First-principles data

AlB2-type MoB₂ by r2SCAN => a-axis lattice constant 3.013 angstrom, c 3.333 angstrom, density 7.449 g/cm³, average nearest-neighbor distance 1.963 angstrom, average nearest-neighbor distance around Mo (CN = 12) 2.409 angstrom [experimental value: a = 3.05, c = 3.11 Å (C32), density = 7780 kg/m³, or 7.78 g/cm³ (AlB2 type)]
rhombohedral SnSrF₆ in R3̄m by mTASK => CBM effective mass 0.79 m_e
tetragonal NiAuCaGe₂ in I4̄m2 by r2SCAN => lowest q = 0 optical phonon frequency ν_opt (minus sign if imaginary) 24.90 1/cm
rhombohedral PbP₂Te₄ in R3̄m by r²SCAN+rVV10 => formation enthalpy 0.05 eV/atom
cubic AuBa₂As in Fm3̄m by PET-OMAD-S (machine-learned potential) => formation enthalpy -0.90 eV/atom
TaNbCo2Si2 in P-4m2, -0.75% biaxial strain in the (001) plane by r2SCAN => cell volume per atom 14.5 Å3/atom
monoclinic GaRbBr₃ in C2/m by PBEsol => hole eff. mass (directional harmonic avg.) 1.859 m_e, Hill shear modulus 2.72 GPa, polycrystalline Young's modulus (Hill) 7.34 GPa, highest zone-center phonon frequency of the computed cell 304.2 1/cm, Poisson's ratio from the Hill-averaged bulk and shear moduli 0.350, longitudinal wave speed c_L in a polycrystal 1.800 km/s
monoclinic TiW₂S₅Te in Cm by r²SCAN+D3(BJ) => theoretical band gap E_g 0.27 eV
Cd2TiSe2S2 in Fmm2 by PET-OMAD-S (machine-learned potential) => Hill shear modulus 10.67 GPa, polycrystalline Young's modulus (Hill) 27.74 GPa, Poisson's ratio from the Hill-averaged bulk and shear moduli 0.300, longitudinal wave speed c_L in a polycrystal 2.895 km/s, transverse wave speed c_T in a polycrystalline solid 1.546 km/s, Θ_D (elastic) 172.9 K
rhombohedral LaBr₂I in R3̄m by rVV10 (remark: without LO-TO splitting) => highest-frequency Γ mode without LO–TO splitting 168 1/cm
monoclinic SiSeS in P2/m by AFQMC => E_coh 3.982 eV/atom
tetragonal AlIr₂Sr₂Si in P4mm, -4.5% (001) biaxial strain, out-of-plane dimension fixed by r2SCAN (remark: without LO-TO splitting) => highest-frequency Γ mode without LO–TO splitting 401 1/cm